Compound & Space group & Case & Functional & Remark & Valence band maximum below the vacuum level [eV] & experimental value \\
\hline
Ga$_5$PAs$_3$Sb (11-20) surface & R3m & film thickness 4.0 Å & GAM & - & 5.14 & - \\
NaLiTe & Pnma & (010) surface, 4.6 Å film & PBEsol & - & 4.31 & - \\
BiSBr & P2$_1$/m & two-dimensional structure, number of layers: 3 & r2SCAN+D3(BJ) & - & 6.65 & - \\
GaAl$_3$P$_2$Sb$_2$ (010) surface & Cm & film thickness 4.1 Å & HSE06 & - & 5.86 & - \\
LaZnPS (11-20) surface & R-3m & film thickness 4.3 Å & HISS & - & 5.27 & - \\
Na$_2$LiPSe$_4$ (100) surface & I-4 & film thickness 14.2 Å & HSE06 & - & 6.22 & - \\
CsKS (100) surface & P4/nmm & film thickness 7.6 Å & HSE06 & - & 3.32 & - \\
CsO$_4$Br (001) surface & I4$_1$/amd & film thickness 14.8 Å & r2SCAN & - & 7.65 & - \\
Cd$_4$Se$_3$Te (11-20) surface & R3m & film thickness 8.7 Å & HSE06 & - & 6.09 & - \\
At & Cmce & sheet, 3 layers & r2SCAN+D3(BJ) & - & 5.82 & - \\
Mg$_2$SeTe (11-20) surface & P3m1 & film thickness 8.8 Å & r2SCAN & - & 6.20 & - \\
Ag$_3$SiTe$_4$ (100) surface & I-42m & film thickness 12.3 Å & r2SCAN & - & 4.78 & - \\
RbGeF2Cl & P21/m & (010) surface, 9.0 Å film & HISS & - & 6.90 & - \\
W$_2$Se$_3$Te & - & two-dimensional structure & mBEEF & doubtful & 5.35 & - \\
Li$_2$S (11-20) surface & P6$_3$/mmc & film thickness 9.7 Å & PBEsol & - & 5.02 & - \\
Al$_3$As$_2$Sb (10-10) surface & P6$_3$mc & film thickness 7.1 Å & r2SCAN & - & 5.02 & - \\
MgZnSe$_2$ (010) surface & Pmc2$_1$ & film thickness 21.3 Å & MS0 & - & 6.02 & - \\
TiWO$_5$ (010) surface & Cm & film thickness 3.8 Å & HSE06 & - & 7.88 & - \\
Ge$_3$As$_2$P & C2/m & two-dimensional structure, number of layers: 2 & rVV10 & - & 5.07 & - \\
Y$_2$LuScO$_6$ (010) surface & P2$_1$/c & film thickness 8.2 Å & r2SCAN & - & 5.74 & - \\
CdZn2S3 & Imm2 & (100) surface, 3.9 Å film & PBEsol & - & 6.03 & - \\
SrGe$_2$I$_6$ & - & $\mathrm{Ge_{I}}$ (q = 0) center (next to 1 Ge and 2 Sr) in a sheet, 27 atoms per supercell & PBEsol & - & 5.16 & - \\
Hf$_3$S$_2$SeTe$_3$ & Cm & two-dimensional structure, 1-layer & r2SCAN+D3(BJ) & - & 4.87 & - \\
InGaWO$_6$ (100) surface & P-42$_1$m & film thickness 4.7 Å & HISS+SOC & - & 9.35 & - \\
ZrPtSSe$_3$ & - & $\mathrm{Sn_{Zr}}$ center in a sheet, sublattice concentration 1/6 & BLYP & doubtful & 5.43 & - \\
AgHg$_2$InS$_4$ (010) surface & Cm & film thickness 10.3 Å & LDA & - & 5.85 & - \\
InBiSe$_2$ (11-20) surface & R3m & film thickness 4.2 Å & optB86b-vdW & - & 4.95 & - \\
K2AgNiBr6 & R-3 & (10-10) surface, 4.2 Å film & LDA & - & 6.44 & - \\
CsBr (11-20) surface & P6$_3$/mmc & film thickness 12.4 Å & PBEsol+SOC & - & 4.98 & CsBr (Pm-3m): ionisation energy 7.29 eV (photoelectric threshold) \\
In3Ga2As3Sb2 & Imm2 & (100) surface, 4.3 Å film & SOGGA & - & 4.67 & - \\
SnFBr & P2$_1$/m & two-dimensional structure, number of layers: 3 & LDA & doubtful: the cells may differ in a second way, such as a distortion that only some of them made, so their differences needn't come from the stated change & 5.75 & - \\
MgZrTiO$_5$ (001) surface & C2/m & film thickness 10.2 Å & PBEsol & - & 5.76 & - \\